Calculated properties

We ran DFT-PBE on NiCoS4 (P21/c) and found that its maximum local moment m_max is 0.73 μ_B, its saturation magnetisation μ_0M_s is 0.00 T and its absolute DOS spin polarization at EF is 0.0 %.